formula & system & theory & mean length of the bonds involved in the stretch [angstrom] \\
\hline
α-cristobalite SiO$_2$(101) slab bearing 4.9 single silanols (≡Si-OH) per square nanometer of surface & band of the Si-O stretch of OH bonded to Si (mixed with the motion of the slab's own bonds; the lower in wavenumber of 2 such; one mode per cell) at the reacting site before the step O-Hf(C5H5)(NMe2)2* → O-HfH(C5H5)(NMe2)* + MeN=CH2 (earlier: HfCp(NMe2)3 binds at O-H and loses NMe2 as HNMe2), cell area 1.6 nm² & PBEsol & 1.642 \\